When the reaction [C6H5O]* + Ru(tmm)(CO)3 → [C6H5O]Ru(tmm)(CO)2* + CO (Ru(tmm)(CO)3 = tricarbonyl(trimethylenemethane)ruthenium) at a full inhibitor layer of phenol (bound by phenol + OH* → C6H5O* + H2O; 4.1 per nm²) on amorphous SiO2 film surface with an areal OH density of 4.1/nm² (1.45 nm² cell) is calculated with optB88-vdW//r2SCAN+rVV10 (remark: not checked against measurements; from a constrained structure, not a true saddle; one patch of a glass that a learned potential made; the slab has a lower form), the apparent barrier (transition state vs. separated reactants) is 3.87 eV and the energy barrier with respect to the adsorbed state is 4.60 eV.

When (cyclopentadienyl)trimethoxohafnium adsorbed on a full inhibitor layer of butanethiol (bound by BuSH + OH* → C4H9S* + H2O; 3.3 per nm²) on amorphous HfO2 film surface with an areal OH density of 6.7/nm² (1.19 nm² cell, gas at 10 Pa) is calculated with transition-state theory on optB88-vdW//r2SCAN+rVV10 (remark: not checked against measurements; one patch of a glass that a learned potential made; with estimated vibrations), the log10(θ) at adsorption-desorption equilibrium for the intact molecule, 250 °C, reactions ignored is -6.1.

We ran optB88-vdW//r2SCAN+rVV10 on the reaction [C4H9S]* + Si2Cl6 → Cl* + [C4H9S]Si(SiCl3)Cl2 at a full inhibitor layer of butanethiol (bound by BuSH → C4H9S* + ½ H2; 5.6 per nm²) on clean (100)-oriented TiN surface (1.78 nm² cell) (remark: not checked against measurements; the reference layer relaxed to a lower form; the top may be a constrained point on the way into the layer) and found that its apparent barrier (transition state vs. separated reactants) is 2.90 eV.

We ran r2SCAN+rVV10 on HfCl4 adsorbed on a full inhibitor layer of FC6H4NH2 (bound by FC6H4NH2 → C6H5NF* + ½ H2; 2.7 per nm²) on W(110) (clean surface) (1.48 nm² cell) and found that its minimum Cl(molecule)–H(inhibitor) distance is 2.54 Å, its minimum Hf(molecule)–N(inhibitor) distance is 2.52 Å, its precursor Hf height above the top non-hydrogen atom of the undisturbed layer is 1.2 Å and its net Bader charge of the adsorbed molecule is -0.06 e.

When the reaction Ru(tmm)(CO)3 → Ru(tmm)(CO)2* + CO* (Ru(tmm)(CO)3 = tricarbonyl(trimethylenemethane)ruthenium) at a full inhibitor layer of butyl(dimethylamino)dimethylsilane (bound by SiMe2(nBu)(NMe2) → SiC8H20N* + ½ H2; 1.9 per nm²), less one molecule per cell, on Ru(0001) (clean surface) (1.57 nm² cell) is calculated with r2SCAN+rVV10, the shorter of the two reacting Ru-C distances at the TS is 1.90 Å, the larger reactive Ru-C separation at the transition state is 2.83 Å and the reacting ruthenium–ruthenium internuclear distance in the activated complex is 2.70 Å.

We ran transition-state theory on r2SCAN+rVV10 on the reaction [C4H3S]* + Ru(tmm)(CO)3 → [C4H3S]Ru(tmm)(CO)2* + CO (Ru(tmm)(CO)3 = tricarbonyl(trimethylenemethane)ruthenium) at a full inhibitor layer of thiophene (bound by thiophene → C4H3S* + ½ H2; 4.7 per nm²) on Cu(111) (clean surface) (1.48 nm² cell, gas at 10 Pa) (remark: not checked against measurements; a higher saddle may lie on the way; from a constrained structure, not a true saddle; other bonds change too; the constraint may raise the top; with estimated vibrations) and found that its log10 of the net rate per site in s⁻¹ at 150 °C, for this reaction in the absence of competing ones is -21.8, its log10 of the net rate per site in s⁻¹ at 250 °C, for this reaction in the absence of competing ones is -17.9 and its log10 of the net rate per site in s⁻¹ at 350 °C, for this reaction in the absence of competing ones is -15.1.